First-principles data

compound	space group	functional	elastic constant C44 [GPa]	Poisson's ratio (Hill average)	Vickers hardness (empirical estimate) [GPa]	longitudinal speed of sound in a polycrystal [km/s]	transverse speed of sound in a polycrystal [km/s]	elastic Debye temperature [K]
AlIn4N5	I-4m2, no. 119	PET-OMat-S (machine-learned potential)	86.79	0.293	9.428	5.856	3.167	428.2